Formula & Case & Method & Remark & Relaxation volume for q = +1, E$_{F}$ at the VBM [Å³] & Relaxation volume of the defect with charge +1, electron chemical potential at the CBM [Å³] \\
\hline
alpha-quartz GeO$_{2}$ & P at the Ge position neighboring N at the O position, most stable configuration of each charge state & DD-r2SCAN & the pair may not be bound; not checked against measurements & -8.7 & -1.1 \\